Simulation summary

Crystal, System, Method, Remark, Result
one additional H atom incorporated in an amorphous Ni50Zr50 matrix, "averaged over cells, excluding ZPE", RPBE on rescaled r2SCAN geometries, the same calculation in r2SCAN missed its lab check on diffusion barriers; for H in metallic glasses such barriers are mostly above the measured ones; a learned potential made the glass, "activation energy of permeation (per atom, from H2 gas) 0.00 eV"
one additional F atom incorporated in an amorphous MoN matrix, "averaged over cells, excluding ZPE", DFT (r2SCAN), not checked against measurements; for H in metallic glasses such barriers are mostly above the measured ones; a learned potential made the glass, "activation energy of permeation (per atom, from F2 gas) -0.71 eV"
one additional Cl atom incorporated in an amorphous TaN matrix, "in one cell, at the highest saddle of the easiest endless path, with nearby atoms Ta 2.36, Ta 2.38, N 2.44, Ta 2.44, N 2.50, N 2.57, N 2.64, N 2.68, Ta 2.69 Å away, without zero-point energy", RPBE on rescaled r2SCAN geometries, "not checked against measurements; the glass itself settled at a saddle, which makes this unsure; for H in metallic glasses such barriers are mostly above the measured ones; a learned potential made the glass", "activation energy of permeation (per atom, from Cl2 gas) 3.99 eV"
one additional H atom incorporated in an amorphous Ta2N matrix, "in one simulation cell, at the highest saddle point of the most favorable long-range diffusion path, 1.82, 1.83 and 1.87 Å from neighboring Ta atoms, excluding zero-point energy", PBEsol on rescaled r2SCAN geometries, not checked against measurements; for H in metallic glasses such barriers are mostly above the measured ones; a learned potential made the glass, "activation energy of permeation (per atom, from H2 gas) 0.11 eV; activation energy of diffusion 0.91 eV"